Compound; Symmetry; Case; Theory; Remark; Result
AgOF; C2/m; -; r2SCAN-L; -; density of electronic states g(E) within roughly 0.2 eV on either side of the Fermi level 0.780 states/eV per atom
(110)-oriented V5RhPt4 surface; P4/mmm; thickness t = 3.8 Å; optB88-vdW; doubtful: it includes the strain energy of another functional's geometry; specific surface energy 2.62 J m-2
Ga2Al2PSb3; Pmm2; -; PBEsol; -; "polycrystalline transverse sound velocity 2.676 km s⁻¹; Debye characteristic temperature from elastic data 296.9 K"
NbZn; P4/nmm; -; HSE03; -; theoretical bandgap 0.00 eV